PBE predicts that antifluorite Na2Te (at 6 GPa) has a me* of 0.22 m_e.
PBE predicts that rock salt RbI (Fm-3m) has a me* of 0.33 m_e. As measured, it has an electron mass of 0.72 m_e (polaron mass, cyclotron resonance).
SCAN predicts that TiNiGe half-Heusler has a me* of 0.88 m_e.
LDA predicts that the gallium aluminum nitride GaAl2N3 (I4/mmm) (ε_biax = -2.25% in the (100) plane, all other strains zero) has a me* of 0.49 m_e.
PBEsol predicts that the indium aluminum nitride In2AlN3 (P-3m1) ([0001] axis strained uniaxially by +2.4%) has a me* of 0.12 m_e.
PBE gives the strontium zinc nitride Sr2ZnN2 (I4/mmm) a me* of 0.34 m_e.
PBEsol predicts that HfSiC2 (P3m1) ([1-100] axis strained uniaxially by -1.6%) has a me* of 0.35 m_e.
PBEsol predicts that the tantalum nitride TaN (I41md) has a me* of 0.44 m_e.